Computed values

W(110) (clean surface), dichlorodimethylsilane adsorbed, lateral cell area 1.13 nm², under 10 Pa of gas / transition-state theory on rev-vdW-DF2//r2SCAN+rVV10 (remark: this method missed its lab check on desorption) / log10 of the equilibrium fractional coverage by the intact molecule, ignoring reactions (250 °C) -6.4
Cu(111) (clean surface), tetrakis(dimethylamido)hafnium adsorbed on a full inhibitor layer of ethanol (bound by EtOH → C2H5O* + ½ H2; 4.7 per nm²), less one molecule per cell,, lateral cell area 1.48 nm², under 10 Pa of gas / transition-state theory on r2SCAN+rVV10 (remark: not checked against measurements; the inhibitors move aside, over an unknown barrier; with estimated vibrations) / log10 of the equilibrium fractional coverage by the intact molecule, ignoring reactions (250 °C) -9.8
amorphous TiO2 with 4.1 OH/nm², H2 adsorbed on a full inhibitor layer of ethanol (bound by EtOH + OH* → C2H5O* + H2O; 4.1 per nm²), lateral cell area 1.46 nm², under 10 Pa of gas / transition-state theory on HSE06-D3(BJ)//r2SCAN+rVV10 (remark: r2SCAN+rVV10 missed its lab check on layers' densities and losses; one patch of a glass that a learned potential made) / log10 of the equilibrium fractional coverage by the intact molecule, ignoring reactions (250 °C) -7.3
model SiOCH: methylated a-SiO2, 2.8 Si-CH3 nm⁻², 1.4 OH nm⁻², SiH2I2 adsorbed, lateral cell area 1.45 nm², under 10 Pa of gas / transition-state theory on ωB97M-V//r2SCAN+rVV10 (remark: not checked against measurements; one patch of a glass that a learned potential made; the slab may have a lower form) / log10 of the equilibrium fractional coverage by the intact molecule, ignoring reactions (250 °C) -7.6
bare Ru(0001), bis(ethylcyclopentadienyl)ruthenium adsorbed on a full inhibitor layer of chlorotrimethylsilane (bound by SiMe3Cl → SiC3H8Cl* + ½ H2; 1.9 per nm²), less one molecule per cell,, 1.57 nm² cell, gas at 10 Pa / transition-state theory on rev-vdW-DF2//r2SCAN+rVV10 (remark: not checked against measurements; the inhibitors move aside, over an unknown barrier; the reference layer relaxed to a lower form; with estimated vibrations) / log10 of the equilibrium fractional coverage by the intact molecule, ignoring reactions (250 °C) 0.0
amorphous Si3N4, surface groups: 4.3 NH2/nm² + 4.3 NH/nm², tetraisopropoxohafnium adsorbed on a full inhibitor layer of acetylacetone (enol) (bound by Hacac + NH2* → C5H7O2* + NH3; 3.4 per nm²), less one molecule per cell,, lateral cell area 1.16 nm², under 10 Pa of gas / transition-state theory on optB88-vdW//r2SCAN+rVV10 (remark: not checked against measurements; crowded by its periodic images; one patch of a glass that a learned potential made; the slab has a lower form; with estimated vibrations) / log10 of the equilibrium fractional coverage by the intact molecule, ignoring reactions (250 °C) -4.2
hydroxylated m-ZrO2(-111) with 4.5 × 10¹⁴ bridging OH/cm², tricarbonyl(trimethylenemethane)ruthenium adsorbed on a full inhibitor layer of butanethiol (bound by BuSH + OH* → C4H9S* + H2O; 3.0 per nm²), less one molecule per cell,, lateral cell area 1.33 nm², under 10 Pa of gas / transition-state theory on r2SCAN+rVV10 (remark: not checked against measurements; with estimated vibrations) / log10 of the equilibrium fractional coverage by the intact molecule, ignoring reactions (250 °C) -5.0
Mo(110) (clean surface), HfCl4 adsorbed on a full inhibitor layer of acetylacetone (enol) (bound by Hacac → C5H7O2* + ½ H2; 3.3 per nm²), lateral cell area 1.54 nm², under 10 Pa of gas / transition-state theory on rev-vdW-DF2//r2SCAN+rVV10 (remark: not checked against measurements; with estimated vibrations) / log10 of the equilibrium fractional coverage by the intact molecule, ignoring reactions (250 °C) -9.5
amorphous HfO2 with 6.7 OH per nm², C6H6 adsorbed, 1.19 nm² cell, gas at 10 Pa / transition-state theory on r2SCAN+rVV10 (remark: not checked against measurements; one patch of a glass that a learned potential made) / log10 of the equilibrium fractional coverage by the intact molecule, ignoring reactions (250 °C) -4.7
bare TiN(100), tricarbonyl(2,3-dimethylbutadiene)ruthenium adsorbed on a full inhibitor layer of acetylacetone (enol) (bound by Hacac → C5H7O2* + ½ H2; 3.4 per nm²), less one molecule per cell,, 1.78 nm² cell, gas at 10 Pa / transition-state theory on rev-vdW-DF2//r2SCAN+rVV10 (remark: not checked against measurements; its electronic state is in doubt; with estimated vibrations) / log10 of the equilibrium fractional coverage by the intact molecule, ignoring reactions (250 °C) -11.6
amorphous Al2O3 with 7.2 OH per nm², Mo(CO)6 adsorbed on a full inhibitor layer of 2,2,6,6-tetramethyl-3,5-heptanedione (enol) (bound by Hthd + OH* → C11H19O2* + H2O; 1.8 per nm²), less one molecule per cell,, 1.11 nm² cell, gas at 10 Pa / transition-state theory on HSE06-D3(BJ)//r2SCAN+rVV10 (remark: not checked against measurements; one patch of a glass that a learned potential made; the slab has a lower form; with estimated vibrations) / log10 of the equilibrium fractional coverage by the intact molecule, ignoring reactions (250 °C) -5.8
amorphous Ta2O5 with 4.7 OH/nm², bis(ethylcyclopentadienyl)ruthenium adsorbed on a full inhibitor layer of trimethoxy(propyl)silane (bound by Si(nPr)(OMe)3 + H* → SiC5H13O2* + CH4O; 1.6 per nm²), lateral cell area 1.27 nm², under 10 Pa of gas / transition-state theory on r2SCAN+rVV10 (remark: not checked against measurements; one patch of a glass that a learned potential made; the slab has a lower form; with estimated vibrations) / log10 of the equilibrium fractional coverage by the intact molecule, ignoring reactions (250 °C) -6.3